Computed values

boron arsenide (F4̄3m, no. 216), gold on the boron sublattice at the B-core 90° Shockley partial dislocation, Burgers vector 1/6⟨112⟩, line along ⟨110⟩, glide plane (111), core structure: glide set, with the double-period reconstruction, one defect per 13.5 Å of line | DFT-r2SCAN | distance from Au to its nearest atom (at the core, charge 0) 2.38 Å | Löwdin charge of Au (at the core, charge 0) 0.73 e | distance of its best site from the core's centre (charge 0) 2.6 Å | excess Voronoi volume of its best site in the clean core (charge 0) 7.9 %
titanium (P6₃/mmc, no. 194), Au solute atom at an Ti lattice site near the I2 SF on (0001) | DFT-r2SCAN (remark: this method probably overstates the magnetism) | distance from Au to its nearest atom (on the site nearest the fault plane) 2.902 Å | distance from Au to its nearest atom (far from the fault) 2.873 Å | relaxation volume (far from the fault) -1.8 Å³